First-principles data

Compound & Symmetry & Functional & Result \\
\hline
CaBi$_{2}$PtO$_{6}$ & #146 & r2SCAN & principal EFG component V$_{zz}$ at the Ca site 1.52 ×10²¹ V/m²; electric field gradient asymmetry η at the calcium nucleus 0.00; Ca NQCC (absolute value) 1.50 MHz; position of the highest-frequency peak in the calcium NQR spectrum 0.321 MHz \\
Ba2CaMg3F12 & R-3m & r2SCAN + spin-orbit coupling & energy separation of the spin-split valence bands 0.00 meV; valence-band spin-splitting strength α$_{v}$ 0.00 eV Å; spin splitting Δ$_{CB}$ 0.00 meV; coefficient α of the linear-in-k spin splitting in the conduction band 0.00 eV Å \\
C$_{10}$H$_{12}$N$_{2}$OS$_{2}$ & #2 & r2SCAN+rVV10 & average Bader charge of C 0.15 e; average Bader charge of H 0.09 e; average Bader charge of O -1.16 e; average Bader charge of N -0.83 e; average Bader charge of S 0.10 e \\
La$_{6}$IrZn$_{5}$ & #65 & r2SCAN & shortest La–Ir bond length 3.07 Å; shortest La–Zn bond length 3.14 Å \\